Calculated properties

Crystal & Symmetry & System & Theory & Result \\
\hline
Fe2PtNiN & P4/mmm & at 10 GPa & M06-SX & maximum spin magnetic moment on a single atom 3.296 μB \\
ErZrBi & P4/nmm & at 1.5 GPa & r2SCAN+SOC & maximum spin magnetic moment on a single atom 2.552 μB; magnitude of the largest atomic orbital magnetic moment 1.991 μB \\